Formula  Space group  System  Theory  Remark  Result
In$_{2}$MgGeN$_{4}$  No. 82  -  AM05  -  volume 13.8 Å3/atom
B19 IrMo  No. 51  -2% biaxial strain in the (001) plane  DFT-PBEsol  -  maximum first-shell bond length around iridium 2.799 Å; strain perpendicular to the (001) plane 1.307 %
CsTlTiF6  P312  -  PET-MAD-S 1.6 (machine-learned potential)  -  lowest zone-center optical phonon frequency (negative if imaginary) -44.39 1/cm
CdSiP$_{2}$  No. 122  -  PET-OMAD-S (machine-learned potential)  -  lowest zone-center optical phonon frequency (negative if imaginary) 62.29 1/cm
InCd$_{2}$AuSe$_{4}$  No. 8  -  r²SCAN+D3(BJ)-ATM  -  enthalpy of formation -0.54 eV per atom
GaNa$_{4}$I$_{5}$  No. 87  -  DFT-PBEsol  without LO-TO splitting  ω$_{max}$(Γ) 137 1/cm
GaInMgTe$_{2}$S$_{2}$  No. 1  -  PET-MAD-S 1.6 (machine-learned potential)  -  incompressibility 33 GPa
CaHfSb2  R3m  -  hybrid DFT (HSE06)  without LO-TO splitting  ω$_{max}$(Γ) 191 1/cm
Al$_{3}$BSbAs$_{3}$  No. 38  -  DFT (LDA)  -  calculated E$_{g}$ 0.85 eV
IrCoTi$_{2}$Zr$_{2}$Si$_{4}$  No. 21  -  DFT (LDA)  -  net magnetization 0.04 μB/atom
Ba2PbV6O18  C222  -  DFT-PBEsol  -  enthalpy of formation -2.49 eV per atom
Al$_{2}$InP$_{3}$  No. 44  +2.4% biaxial strain in the (001) plane, other dimensions held  M05  -  calculated E$_{g}$^dir 3.382 eV
ZrPbF$_{6}$  No. 225  -  DFT (r2SCAN)  without LO-TO splitting  ω$_{max}$(Γ) 616 1/cm
FeMnB$_{2}$  No. 44  -  HISS  doubtful: a missing or small moment may come from starting with too little spin, or none  mean density of states in a window of roughly ±0.2 eV centred on E$_{F}$ 0.133 states/eV per atom
PtIrBa$_{2}$O$_{6}$  No. 225  -  PBEsol+U  not the ground state; doubtful: a missing or small moment may come from starting with too little spin, or none  maximum local spin moment 0.000 μB
Sb$_{3}$AlSe$_{2}$S$_{2}$Te$_{2}$  No. 8  -  TASK  -  calculated E$_{g}$^dir 1.498 eV
AlInZnSe$_{4}$  No. 82  -  r²SCAN+rVV10  -  CBM effective mass 0.18 m₀
Zn$_{2}$PbCs$_{2}$Se$_{3}$S  No. 8  -  DFT-PBEsol  -  CBM effective mass 0.46 m₀
In$_{2}$Br$_{4}$ICl  No. 8  -  HSE06+D3  -  ⟨d⟩ from the In site to its 6 NNs 2.702 Å
KBrF$_{2}$  No. 194  -  r²SCAN+D3(BJ)  -  enthalpy of formation -1.96 eV per atom
In$_{2}$Zn$_{2}$NiPdZr$_{2}$  No. 115  -  DFT (LDA)  -  volume 16.3 Å3/atom
AuSr$_{2}$P  No. 225  -  DFT-PBEsol  -  volume 25.4 Å3/atom
In$_{2}$CuAgS$_{2}$Te$_{2}$  No. 5  -  HISS  -  calculated E$_{g}$ 1.41 eV
MgSr$_{5}$S$_{6}$  No. 12  -1.2% uniaxial strain along [010]  DD-r²SCANH  -  calculated E$_{g}$^dir 4.819 eV